{"compound": "Fr5HF4", "space_group": "I4/m", "method": "PET-MAD-S 1.6 (machine-learned potential)", "elastic constant C44 [GPa]": 8.30, "Poisson's ratio (Hill average)": 0.316, "longitudinal speed of sound in a polycrystal [km/s]": 2.324, "transverse speed of sound in a polycrystal [km/s]": 1.205, "elastic Debye temperature [K]": 128.9}
{"compound": "Y2NiIn", "space_group": "P4/mmm", "method": "MACE-MPA-0 (machine-learned potential)", "elastic constant C44 [GPa]": 35.26, "Poisson's ratio (Hill average)": 0.293, "longitudinal speed of sound in a polycrystal [km/s]": 4.072, "transverse speed of sound in a polycrystal [km/s]": 2.202, "elastic Debye temperature [K]": 257.0}
{"compound": "Ni2AuZn", "space_group": "I-4m2", "method": "SevenNet-l3i5 (machine-learned potential)", "elastic constant C44 [GPa]": 49.73, "Poisson's ratio (Hill average)": 0.387}
{"compound": "Zr2MoGe2", "space_group": "P4/mbm", "method": "PET-OMat-S (machine-learned potential)", "elastic constant C44 [GPa]": 109.4, "Poisson's ratio (Hill average)": 0.239}
{"compound": "Co2In3", "space_group": "P-3m1", "method": "PET-OMat-S (machine-learned potential)", "elastic constant C44 [GPa]": 47.75, "Poisson's ratio (Hill average)": 0.291, "longitudinal speed of sound in a polycrystal [km/s]": 4.322, "transverse speed of sound in a polycrystal [km/s]": 2.348, "elastic Debye temperature [K]": 297.9}
{"compound": "YRh2Ga2", "space_group": "P4/nmm", "method": "PET-OMAD-S (machine-learned potential)", "elastic constant C44 [GPa]": 20.39, "Poisson's ratio (Hill average)": 0.408, "longitudinal speed of sound in a polycrystal [km/s]": 4.488, "transverse speed of sound in a polycrystal [km/s]": 1.766, "elastic Debye temperature [K]": 230.0}
{"compound": "BeHgZn2S4", "space_group": "R3m", "method": "MACE-MPA-0 (machine-learned potential)", "elastic constant C44 [GPa]": 24.04, "Poisson's ratio (Hill average)": 0.316, "longitudinal speed of sound in a polycrystal [km/s]": 4.587, "transverse speed of sound in a polycrystal [km/s]": 2.378, "elastic Debye temperature [K]": 290.7}
{"compound": "ordered TiIn0.5Al0.5", "space_group": "P4/mmm", "method": "MACE-MPA-0 (machine-learned potential)", "elastic constant C44 [GPa]": 98.76, "Poisson's ratio (Hill average)": 0.252, "longitudinal speed of sound in a polycrystal [km/s]": 5.926, "transverse speed of sound in a polycrystal [km/s]": 3.412, "elastic Debye temperature [K]": 434.2}
{"compound": "ordered HgS0.5Se0.5", "space_group": "I-42d", "method": "Stillinger-Weber (force field)", "elastic constant C44 [GPa]": 25.84, "Poisson's ratio (Hill average)": 0.340, "longitudinal speed of sound in a polycrystal [km/s]": 3.313, "transverse speed of sound in a polycrystal [km/s]": 1.632, "elastic Debye temperature [K]": 182.8}
{"compound": "Sr2ScO3F", "space_group": "P4/nmm", "method": "SevenNet-0 (machine-learned potential)", "elastic constant C44 [GPa]": 34.34, "Poisson's ratio (Hill average)": 0.302, "longitudinal speed of sound in a polycrystal [km/s]": 5.777, "transverse speed of sound in a polycrystal [km/s]": 3.077, "elastic Debye temperature [K]": 410.1}
{"compound": "BaIn2Ir4Sn4", "space_group": "I-42m", "method": "MACE-MPA-0 (machine-learned potential)", "elastic constant C44 [GPa]": 53.23, "Poisson's ratio (Hill average)": 0.303, "longitudinal speed of sound in a polycrystal [km/s]": 4.059, "transverse speed of sound in a polycrystal [km/s]": 2.159, "elastic Debye temperature [K]": 253.8}
{"compound": "CuGaGe", "space_group": "F-43m", "method": "DFT-PBEsol", "elastic constant C44 [GPa]": 30.69, "Poisson's ratio (Hill average)": 0.375, "longitudinal speed of sound in a polycrystal [km/s]": 4.266, "transverse speed of sound in a polycrystal [km/s]": 1.908, "elastic Debye temperature [K]": 253.5}
{"compound": "ScFe4Ga4Al4", "space_group": "I4/mmm", "method": "DFT-r2SCAN", "remark": "doubtful", "elastic constant C44 [GPa]": 68.35, "Poisson's ratio (Hill average)": 0.200}
{"compound": "ordered Sn0.5Si0.25Ge0.25O2", "space_group": "I-4m2", "method": "DFT-PBEsol", "elastic constant C44 [GPa]": 73.65, "Poisson's ratio (Hill average)": 0.319, "longitudinal speed of sound in a polycrystal [km/s]": 7.256, "transverse speed of sound in a polycrystal [km/s]": 3.743, "elastic Debye temperature [K]": 559.2}
{"compound": "ZrTiPdIn", "space_group": "P4mm", "method": "PET-MAD-S 1.6 (machine-learned potential)", "elastic constant C44 [GPa]": 58.43, "Poisson's ratio (Hill average)": 0.347, "longitudinal speed of sound in a polycrystal [km/s]": 4.253, "transverse speed of sound in a polycrystal [km/s]": 2.058, "elastic Debye temperature [K]": 260.0}
{"compound": "Fe2PtAu", "space_group": "P4/mmm", "method": "EAM (force field)", "elastic constant C44 [GPa]": 75.41, "Poisson's ratio (Hill average)": 0.365, "longitudinal speed of sound in a polycrystal [km/s]": 4.055, "transverse speed of sound in a polycrystal [km/s]": 1.867, "elastic Debye temperature [K]": 262.9}